First-principles data

r²SCAN+SOC predicts that PdRhY2(1 1 0) (Fm-3m, No. 225) (4.8 Å film) (remark: doubtful) has a DOS within ~0.2 eV of E_F of 0.516 states/eV per atom. DFT-r2SCAN predicts that Pd2BaGeAs (I4/mmm, No. 139) has a volume per atom of 21 Å3/atom.